wurtzite mercuric sulfide [P6_3mc] | DFT-LDA (remark: doubtful: it includes the strain energy of another functional's geometry) | relative total energy (P3221 phase taken as zero) -10.56 meV/atom